When RuO3 adsorbed on Al/Ru-terminated RuAl(110) is calculated with r2SCAN+rVV10//rev-vdW-DF2 (remark: the same calculation in rev-vdW-DF2 missed its lab check on binding energies; some starts fell apart, so it may be short-lived; the slab's lower magnetic state isn't used), the adsorption free energy in the harmonic approximation at 200 °C and 10 Pa is -4.50 eV, the adsorption free energy in the harmonic approximation at 300 °C and 10 Pa is -4.22 eV and the adsorption free energy in the harmonic approximation at 400 °C and 10 Pa is -3.94 eV.
When AlH2(iPr-amd) adsorbed on Al-terminated θ-CuAl2(001) (iPr-amd: N,N'-diisopropylacetamidinate) is calculated with rev-vdW-DF2 (remark: this method missed its lab check on binding energies), the adsorption free energy in the harmonic approximation at 200 °C and 10 Pa is -0.19 eV and the adsorption free energy in the harmonic approximation at 300 °C and 10 Pa is 0.17 eV.
When adsorbed HCHO on Al-terminated NiAl(100) is calculated with RPBE//rev-vdW-DF2 (remark: the same calculation in rev-vdW-DF2 missed its lab check on binding energies), the adsorption free energy in the harmonic approximation at 200 °C and 10 Pa is -0.72 eV, the adsorption free energy in the harmonic approximation at 300 °C and 10 Pa is -0.46 eV and the adsorption free energy in the harmonic approximation at 400 °C and 10 Pa is -0.20 eV.
When adsorbed cyclo[CH(CH3)CH2CH2CH2CH2] on Al-terminated ZrAl3(110) in the D0₂₃ structure is calculated with rev-vdW-DF2 (remark: this method missed its lab check on binding energies), the adsorption free energy in the harmonic approximation at 200 °C and 10 Pa is 0.69 eV, the adsorption free energy in the harmonic approximation at 300 °C and 10 Pa is 0.92 eV and the adsorption free energy in the harmonic approximation at 400 °C and 10 Pa is 1.16 eV.
We ran r2SCAN+rVV10//rev-vdW-DF2 on Rh(EtCp)(chd) adsorbed on Rh(100) (chd: 1,3-cyclohexadiene) (remark: the same calculation in rev-vdW-DF2 missed its lab check on binding energies) and found that its adsorption free energy in the harmonic approximation at 200 °C and 10 Pa is -1.05 eV, its adsorption free energy in the harmonic approximation at 300 °C and 10 Pa is -0.77 eV and its adsorption free energy in the harmonic approximation at 400 °C and 10 Pa is -0.50 eV.